Simulation summary

We ran HSE06+rVV10 on r2SCAN+rVV10 geometries on one Li atom on free-standing monolayer h-BN with a four-atom hole (one B and its three neighbours) (remark: the same calculation in r2SCAN+rVV10 missed its lab check) and found that its depth of the deepest binding site below the free-atom energy (positive if bound) is 1.31 eV and its energy change from an adatom on the pristine sheet to the most stable site is -1.18 eV.